Simulation summary

With DFT (PBEsol), we obtain for trigonal NiMnSeTe [P3m1, No. 156] a density of states N(E) averaged over approximately E_F ± 0.4 eV of 0.590 states/eV per atom, a spin polarisation of the electronic states near the Fermi level of 13.02 % and a largest local magnetic moment (spin contribution) of 3.652 μ_B.

Calculations on cubic CuSe(110) [F-43m, No. 216] (9.6 Å film) with DFT (PBEsol) yield a mean distance to the closest neighbouring atom of 2.322 Å, a slab thickness between the outermost nuclei of 7.820 Å and a shortest nearest-neighbor distance of 2.309 Å.

With DFT (PBEsol), we obtain for the (100) surface of BiNbTe4 [Pmn21] (3.8 Å film) an ionization potential of 5.51 eV.

Calculations on neutral H_i in tetragonal Cu2SrS2 [I4/mmm, No. 139] (45-atom cell) with r2SCAN meta-GGA yield a net spin magnetisation per cell of 1 μ_B and a largest local magnetic moment (spin contribution) of 0.170 μ_B.

Measurements on CdTe (F-43m) find a bulk modulus of 43.7 GPa. Calculations on sphalerite-type CdTe with vdW-DF-cx yield a B_0 of 47 GPa.

With DFT (PBE), we obtain for the (100) surface of MnP-type NiSi [Pnma] (10.4 Å film) a surface energy per unit area of 2.09 J/m2.

With DFT (PBEsol), we obtain for a neutral Nb vacancy in Li2TaNbO6 [R3] (40-atom cell, from the pure elements) an energy of formation of 17.84 eV.

Calculations on a slab model of the (010) surface of InI (about 12 Å thick, with Tl for the outermost In) with DFT (PBE) yield an electron affinity (EA) of 2.62 eV.

With SevenNet-0 (machine-learned potential), we obtain for the (110) surface of NiAgCu2Al2 [P4mm] (4.3 Å film) a surface energy per unit area of 1.14 J/m2.

With DFT (PBEsol), we obtain for orthorhombic TiZrSi4(110) [F222, No. 22] (8.6 Å film) a density of states N(E) averaged over approximately E_F ± 0.2 eV of 0.615 states/eV per atom.

Calculations on NbVN2 [Pmm2] with DFT (PBEsol) yield a ΔE_f of -1.32 eV atom⁻¹.

Calculations on the (11-20) surface of TaNbC2 [P-6m2] (4.5 Å film) with DFT (PBEsol) yield a workfunction of 3.98 eV.